First-principles data

ZrF₄ (β polymorph), (1̄11) surface, reaction ZrH2* + F* + H2(g) → ZrH3* + HF(g) at a top Zr atom (originally bonded to 6 F), lateral cell area of 1.80 nm² by r²SCAN+rVV10 (remark: not checked against measurements) → ligand-uptake reaction energy 2.03 eV
β-ZrF₄(100) decorated with a single ZrF₄ unit, reaction Zr(CH3COO)3* + F* + CH3COOH(g) → Zr(CH3COO)4* + HF(g) at the added Zr atom (originally bonded to 6 F), lateral cell area of 1.54 nm² by ωB97M-V//r²SCAN+rVV10 (remark: not checked against measurements; a state may be metastable; crowded by its periodic images) → ligand-uptake reaction energy 0.05 eV
ZnF₂(110) slab, reaction Zn* + F* + CF3COOH(g) → Zn(CF3COO)* + HF(g) at a top Zn atom (originally bonded to 5 F), lateral cell area of 1.65 nm² by rev-vdW-DF2//r²SCAN+rVV10 (remark: not checked against measurements) → ligand-uptake reaction energy -0.52 eV
fluorinated rutile SnO₂(110) surface with F coverage of 9.3 nm⁻², reaction Sn* + CO(g) → Sn(CO)* at a top Sn atom (originally bonded to 5 O and 1 F), lateral cell area of 1.29 nm² by rev-vdW-DF2//r²SCAN+rVV10 (remark: not checked against measurements; a state may be metastable; sensitive to the slab's thickness) → ligand-uptake reaction energy 1.22 eV
YF₃(010) slab, reaction Y(HCOO)* + F* + HCOOH(g) → Y(HCOO)2* + HF(g) at a top Y atom (originally bonded to 8 F), lateral cell area of 1.66 nm² by r²SCAN+rVV10 (remark: not checked against measurements) → ligand-uptake reaction energy -0.23 eV
fluorinated monoclinic HfO2(-111), with 18.3 F per nm², reaction Hf(NMe2)2* + F* + Ga(NMe2)3(g) → Hf(NMe2)3* + GaF(NMe2)2(g) at a top Hf atom (originally bonded to 6 F; already out on the surface, 6.3 Å from its lattice site), in a rebuilt form of the surface, 1.31 nm² cell by rev-vdW-DF2//r²SCAN+rVV10 (remark: not checked against measurements; includes a rearrangement of the surface; the last uptake includes an O atom's return to its site; the surface has many rebuilt forms, and lower ones may exist; the surface is metastable, as it has a lower form) → ligand-uptake reaction energy 0.47 eV
BaF2(111), reaction Ba(NH3)* + NH3(g) → Ba(NH3)2* at a top Ba atom (originally bonded to 7 F), 1.48 nm² cell by r²SCAN+rVV10 (remark: not checked against measurements) → ligand-uptake reaction energy -0.42 eV
amorphous SiO₂ with 1.4 free OH per nm², reaction Si(Me2amd)* + H(Me2amd)(g) → Si(Me2amd)2* + H* (on O) (Me2amd = N,N'-dimethylacetamidinate) at a top Si atom (originally bonded to 4 O), lateral cell area of 1.45 nm² by ωB97M-V//r²SCAN+rVV10 (remark: not checked against measurements; a state may be metastable; another Si also takes a fifth neighbour, which the equation doesn't show; one patch of a glass that a learned potential made; the site is in a strained three-membered ring; the surface is metastable, as it has a lower form) → ligand-uptake reaction energy -0.07 eV